Within DFT (r2SCAN), Ba2MnAlN3 (P-1) is found to have a maximum on-site magnetic moment of 3.34 μ_B, a magnetisation μ$_{0M}$ of 0.00 T and an energy by which FM order is favored over the best competing order of -312 meV per magnetic atom.
LaNdCo$_2$ (#160) was studied in DFT (r2SCAN), where its ρ equals 6.51 g/cc and its density of states at the Fermi level equals 0.76 per eV per atom.
CaPtH6 (calcium platinum hydride) (P63mc) was studied in DFT (r2SCAN), where its energy cost of H$_2$ loss equals 0.28 eV per molecule and its weight fraction released as H$_2$ in the first step equals 0.84 %.
CrGe$_4$ (#164) was studied in DFT (r2SCAN), where its ρ equals 5.46 g/cc, its decomposition energy (negative if stable) equals 30 meV atom⁻¹, its cohesive energy (E$_{coh}$) equals 3.77 eV atom⁻¹ and its density of states at the Fermi level equals 0.05 per eV per atom.
The (110) surface of C12H8N4S2 (P21/c) was studied in r²SCAN+rVV10, where its surface energy equals 0.2 J m⁻².
BaMn$_2$SbP (#63) was studied in DFT (r2SCAN), where its maximum on-site magnetic moment equals 3.87 μ_B, its magnetisation μ$_{0M}$ equals 0.00 T and its energy by which FM order is favored over the best competing order equals -405.5 meV per magnetic atom.
Ca$_5$V$_3$O$_{13}$ (#176) was studied in DFT (r2SCAN), where its resultant moment per magnetic site with spin orientations relaxed equals 0.00 μ_B.
Within DFT (r2SCAN), Ti$_6$Ge (#187) is found to have an E$_{form}$ of -0.3 eV atom⁻¹.
Zr$_3$TiN$_5$ (#36) was studied in DFT (r2SCAN), where its ρ equals 6.21 g/cc, its decomposition energy (negative if stable) equals 34 meV atom⁻¹, its cohesive energy (E$_{coh}$) equals 6.88 eV atom⁻¹ and its density of states at the Fermi level equals 0.12 per eV per atom.
Within hybrid DFT (HSE06), zinc titanium nitride (#122) (carriers: electrons) is found to have a smallest vertical energy difference, up to 5 eV, between the electron band and the next band near the conduction band edge in HSE06 of 1.39 eV.
YBiO (#129) was studied in PET-MAD, harmonic, on a structure that the potential relaxed and DFT didn't, where its MLIP-predicted lowest ω$_{opt}$(Γ) (< 0 if imaginary) equals -14 1/cm, its ML-potential frequency of the top Gamma-point phonon excluding the LO shift equals 547 1/cm, its lowest phonon frequency at cell-doubling wavevectors from a machine-learning potential (negative if imaginary) equals -43 1/cm, its largest imaginary phonon frequency from a machine-learning potential (given as negative, 0 if none) equals -43 1/cm and its phonon ω$_{max}$ (MLIP) equals 628 1/cm.
Within r²SCAN+U, titanium sesquioxide (#15) is found to have a ρ of 4.40 g/cc and a decomposition energy (negative if stable) of 6 meV atom⁻¹. In the lab, Ti2O3 (hexagonal, R-3c) shows a density of 4.6 g/cm³ (theoretical density).
BaCu3SbO5 (P2/c) (no spin) was studied in DFT (r2SCAN), where its ρ equals 5.95 g/cc and its cohesive energy (E$_{coh}$) equals 4.47 eV atom⁻¹.
Within DFT (r2SCAN), FePdAl$_2$ (#123) is found to have a magnetic moment per atom of 0.0 μB/atom.
Within hybrid DFT (HSE06), CaGe$_2$Br$_6$ (#162) is found to have a calculated energy band gap of 3.4 eV.
Within DFT (PBEsol), ordered FeGa$_{0.25}$Al$_{0.75}$ (#229) is found to have a compression modulus of 193 GPa.
Ag$_2$Cu$_2$O$_2$(SeO$_3$) (#2) was studied in r²SCAN+rVV10, where its ρ equals 6.34 g/cc, its decomposition energy (negative if stable) equals 55 meV atom⁻¹ and its cohesive energy (E$_{coh}$) equals 3.78 eV atom⁻¹.
Within DFT (r2SCAN), Ba$_2$O(O$_2$) (#12) is found to have a calculated energy band gap of 2.6 eV.
The (131) surface of Fe7Al (C2/m) was studied in DFT (r2SCAN), where its surface energy equals 2.5 J m⁻².
NaLaRu$_4$As$_4$ (#123) was studied in DFT (r2SCAN), where its atomic volume equals 19 Å³ per atom.
In$_2$Ge$_2$S$_3$ (#164) was studied in r²SCAN+rVV10, where its magnetic moment per atom equals 0.0 μB/atom.
CaMnTiN$_3$ (#62) was studied in r²SCAN+rVV10, where its magnetic moment per atom equals 0.0 μB/atom.
yttrium dioxymonocyanamide (#164) was studied in DFT (r2SCAN), where its ρ equals 4.26 g/cc, its decomposition energy (negative if stable) equals -66 meV atom⁻¹ and its cohesive energy (E$_{coh}$) equals 6.84 eV atom⁻¹.
SrMg$_4$O$_5$ (#36) was studied in DFT (r2SCAN), where its atomic volume equals 11 Å³ per atom.
KSr$_5$Ti$_4$V$_2$N$_{12}$ (#99) was studied in DFT (PBEsol), where its G equals 51 GPa and its elastic modulus equals 135 GPa.
NiAs-type CrSe (P63/mmc) was studied in r²SCAN+rVV10, where its ρ equals 5.72 g/cc, its decomposition energy (negative if stable) equals 42 meV atom⁻¹, its cohesive energy (E$_{coh}$) equals 3.91 eV atom⁻¹ and its density of states at the Fermi level equals 0.31 per eV per atom. Measurements on it find a density of 6.1 g/cm³.
Within hybrid DFT (HSE06), LaMoO$_3$ (#62) is found to have a calculated energy band gap of 2.6 eV.
diiron nitride (#2) was studied in DFT (r2SCAN), where its ρ equals 6.81 g/cc, its cohesive energy (E$_{coh}$) equals 4.73 eV atom⁻¹ and its density of states at the Fermi level equals 0.472 per eV per atom. When Fe2N (phase not stated) is measured, the density is 7.08 g/cm³ (X-ray density).
NaBiO2 (Cc) was studied in hybrid DFT (HSE06), where its calculated lowest direct bandgap equals 2.21 eV.
ScIn$_3$S$_6$ (#115) was studied in r²SCAN+rVV10, where its ρ equals 4.14 g/cc, its decomposition energy (negative if stable) equals 12 meV atom⁻¹ and its cohesive energy (E$_{coh}$) equals 4.18 eV atom⁻¹.
TiFe$_2$ (#139) was studied in PBEsol+DMFT at 600 K with a fixed double counting, where its magnetic-ion PDOS normalized to the total DOS at the poorer DMFT gap edge (0 when the gap is absent or determined by a wide band) equals 0.00 %.
Within DFT (r2SCAN), Zr$_3$N(0001) (#162) is found to have a surface energy of 2.0 J m⁻².